Simulation summary

HSE06 on r2SCAN geometries run on a-InGaZnO4 obtained at a quenching rate of 270 K ps⁻¹, Zn atom (bonded to 3 O; 2.72 Å from the defect) at interstitial H (charge +1; as a hydroxyl; nearest metals Ga at 2.3 Å, Zn at 2.5 Å, Zn at 2.7 Å, In at 2.8 Å and In at 3.5 Å) (remark: such values missed their lab check; a learned potential made the glass; includes a lasting rearrangement of the glass) finished: quadrupole coupling C_Q of ⁶⁷Zn = 49.5 MHz